First-principles data

hydroxylated low-quartz SiO2(0001) with 9.7 geminal Si-OH per nm², etch step (*O)2SiF2 + HCOOH(g) → (*O)SiF2(OCHO) + *OH (HCOOH breaking the Si-O back bond), 1.44 nm² cell; transition-state theory on HSE06-D3(BJ)//r2SCAN+rVV10 (remark: r2SCAN+rVV10 missed its lab check on barriers); log10 of the rate per empty site in s⁻¹ for gas-phase reactant at 1 Torr crossing the barrier at 25 °C -21.6; log10 of the rate per empty site in s⁻¹ for gas-phase reactant at 1 Torr crossing the barrier at 250 °C -12.6; log10 of the rate per empty site in s⁻¹ for gas-phase reactant at 1 Torr crossing the barrier at 600 °C -7.7; log10 of the unimolecular rate constant in s⁻¹ at 25 °C, adsorbed state to transition state -20.9; log10 of the unimolecular rate constant in s⁻¹ at 250 °C, adsorbed state to transition state -7.1; log10 of the unimolecular rate constant in s⁻¹ at 600 °C, adsorbed state to transition state 0.2